First-principles data

Calculations on Si_Hf–H_i in baddeleyite-type HfO2 with HSE06 yield a magnetic moment (q = +1) of 0 μ_B and a magnetic moment (q = -1) of 0 μ_B.
Calculations on P_Si–P_Si in 3C-SiC in F-43m with HSE06 yield a magnetic moment (q = +2) of 0 μ_B.
Calculations on Ga on Zr's site next to Ti on Zr's site in monoclinic ZrO2 in P21/c with HSE06 (remark: the host may rearrange around Ga_Zr–Ti_Zr(+1)) yield a magnetic moment (q = +1) of 2 μ_B.
Calculations on F on O's site in theta-Al2O3 in C2/m with HSE06 yield a magnetic moment (q = +1) of 0 μ_B and a magnetic moment (q = -1) of 0 μ_B.